First-principles data

Within RPBE//rev-vdW-DF2, the reaction MoCp(CO)2(NO)* → MoCp(CO)(NO)* + CO* on Mo(110) precovered with 11.4 H per nm² (surface cell area 1.75 nm²) (remark: an adsorbed state may be short-lived; the barrier may be too high, as the path starts above the reactants' lowest state) is found to have an activation energy from the adsorbed reactant of 1.24 eV.

RuO(C2H4)F3* → RuOF3* + C2H4* on Ru(0001) was studied in RPBE//rev-vdW-DF2 (remark: only an estimate, as no saddle converged; further bonds break past the saddle), where its activation energy from the adsorbed reactant equals 0.42 eV.

CCHCH2CCCHCHC* → CCH2CHC* + CCHCHC* on Ir(111) was studied in optB88-vdW//rev-vdW-DF2 (remark: the same calculation in rev-vdW-DF2 missed its lab check), where its activation energy from the adsorbed reactant equals 1.60 eV.

the elementary step cyclo-C5* → CCCCC* on the Rh(211) surface (ring-C5: a ring of bare carbon atoms) was studied in optB88-vdW//rev-vdW-DF2 (remark: the same calculation in rev-vdW-DF2 missed its lab check; the surface itself rearranges), where its activation energy from the adsorbed reactant equals 0.60 eV.

the decomposition of adsorbed Si3H8 to adsorbed SiH3SiH2 and SiH3 over Ni/Si-terminated NiSi(111) with 2.6 preadsorbed silicon atoms per square nanometer (surface cell area 1.16 nm²) was studied in optB88-vdW//rev-vdW-DF2 (remark: the same calculation in rev-vdW-DF2 missed its lab check on clean surfaces' barriers; DFT didn't follow the whole path), where its activation energy from the adsorbed reactant equals 0.75 eV, its reverse activation energy relative to the separately adsorbed products equals 1.70 eV, its transition-state energy relative to the gas-phase reactant equals 0.11 eV and its transition-state energy relative to that on the clean surface, both referenced to the gas phase equals -0.03 eV.